DFT results

amorphous indium gallium zinc oxide with an atomic ratio of In:Ga:Zn = 1:3:6, Zn atom (bonded to 4 O; 3.87 Å from the defect) at interstitial H (charge -1; as H on metal; nearest metals Zn at 1.6 Å, Zn at 1.7 Å, Ga at 2.3 Å, Zn at 2.9 Å and Zn at 3.0 Å) by DFT (r2SCAN) (remark: not checked against measurements; a learned potential made the glass; usually not the lowest form at this charge; without the cell's charged background, about 0.2 eV higher per unit of positive charge; with the core hole its sign may differ) => initial-state Zn 1s core-level binding energy shift relative to the Zn average in the defect-free film 0.13 eV, initial-state Zn 1s core-level shift (CLS) from the same atom's binding energy in the pristine structure 0.09 eV